DFT results

r2SCAN run on CuAg9 (101) (P4/mmm), d_slab = 11.3 Å finished: surface energy per unit area = 1.14 J m⁻²
r2SCAN+rVV10 run on ordered W0.5Mo0.5Se2 (P-6m2) finished: unit cell dimension a = 3.305 Å, cell parameter along the c axis = 13.12 Å